DFT results

orthorhombic C2TaW in Pmm2; r2SCAN meta-GGA; volume: 11.0 Å3/atom
Pb2HfTiO6 in P4mm, -1.5% biaxial strain in the (100) plane; DFT (PBE); low-frequency dielectric constant: 136.5
Cd3ZnS3Se in Pm, +2.25% uniaxial strain along [010], other dimensions held; GLLB-SC; hole eff. mass (directional harmonic avg.): 0.384 mₑ
tetragonal Pt4Ru in I4/mmm; DFT (PBE); unit-cell edge length a: 2.767 Å; c-axis lattice parameter: 19.88 Å; density ρ: 19.22 g/cm³; mean NN distance: 2.734 Å; shortest center-to-vertex distance in the Pt coordination polyhedron: 2.712 Å; longest Pt bond length in the first coordination shell: 2.845 Å
Sb2SnTe4, 2D sheet; PET-OMAD-S (machine-learned potential) (remark: without LO-TO splitting); top zone-centre optical mode: 162 cm⁻¹
WMoS4 in P-6m2, at 1.5 GPa; PET-OMat-S+D3(BJ) (machine-learned potential); volume: 17.1 Å3/atom
NiAs-type vanadium phosphide in P6_3/mmc; MS2; DOS within ~0.2 eV of E_F: 0.600 states/eV per atom; mean Fermi speed: 2.477 10⁵ m/s
orthorhombic GeSi5 in Imm2, under +3.6% shear between [100] and [001]; DFT (PBEsol) (remark: doubtful: the gap is so narrow that the bands may be inverted); electron band mass: 0.28 mₑ